Task: estimate the r2SCAN+rVV10 result for Lu substituting for Pb in β-PbO2 (P42/mnm) (12.5% Lu).
Answer: computed energy of the lowest unoccupied state relative to the highest occupied state 0.000 eV